DFT results

We ran PBEsol+D3(BJ) on Ga2GeSe (I-42d) and found that its volume is 23.2 Å³/atom.